Calculated properties

Compound & Space group & System & Method & Remark & Ballistic conductance per width (Fermi level shifted by -0.2 eV) [G₀/nm] & Ballistic conductance per width (Fermi level shifted by -0.1 eV) [G₀/nm] & Ballistic conductance per width (Fermi level shifted by +0.1 eV) [G₀/nm] & Ballistic conductance per width (Fermi level shifted by +0.2 eV) [G₀/nm] \\
\hline
MoP & #187 & suspended (10$\bar{1}$0)-oriented film, 3.08 nm in thickness,, P-terminated upper face, dissimilar lower face, 22 atomic layers, I ∥ [0001] at 300 K & PBEsol + non-self-consistent spin-orbit coupling on rescaled r2SCAN geometries & not checked against measurements & 25.2 & 23.5 & 22.6 & 21.8 \\